Simulation summary

With an independent-particle absorption spectrum (PBE, shifted to HSE06's gap), we obtain for SmHoIn2O6 in Amm2 (gap: HSE06, wavelength: 589, thickness: 500) an Abbe value of 37.1.
Calculations on EuB2O3F2 in P31m, No. 157 (gap: HSE06, wavelength: 589, thickness: 500) with an independent-particle absorption spectrum (r2SCAN, shifted to HSE06's gap) yield an Abbe value of 61.2.
Calculations on BaHg(CO3)2 in P21/c (gap: HSE06, wavelength: 589, thickness: 500) with an independent-particle absorption spectrum (r2SCAN, shifted to HSE06's gap) yield an Abbe value of 45.1.
Calculations on KFeO2 in Pna21, No. 33 (gap: own, wavelength: 589, thickness: 500) with r2SCAN+U yield an Abbe value of 11.8.
Calculations on TlCa2TaO6 in P21/c, No. 14 (gap: HSE06, wavelength: 589, thickness: 500) with an independent-particle absorption spectrum (r2SCAN+rVV10, shifted to HSE06's gap) yield an Abbe value of 24.4.
Calculations on NaSb4F13 in P1, No. 1 (gap: HSE06, wavelength: 589, thickness: 500) with an independent-particle absorption spectrum (r2SCAN+D3, shifted to HSE06's gap) yield an Abbe value of 35.6.
Calculations on K2Cr4O13 in C2, No. 5 (gap: HSE06, wavelength: 589, thickness: 500) with an independent-particle absorption spectrum (r2SCAN, shifted to HSE06's gap) yield an Abbe value of 14.5.
With an independent-particle absorption spectrum (r2SCAN, shifted to HSE06's gap), we obtain for scheelite-type KReO4 (gap: HSE06, wavelength: 589, thickness: 500) an Abbe value of 31.4.
With an independent-particle absorption spectrum (r2SCAN, shifted to HSE06's gap), we obtain for SrEu2Cl6 in P-3m1, No. 164 (gap: HSE06, wavelength: 589, thickness: 500) an Abbe value of 36.2.
With r2SCAN+U, we obtain for CsFeO2 in I-42d, No. 122 (gap: own, wavelength: 589, thickness: 500) an Abbe value of 13.2.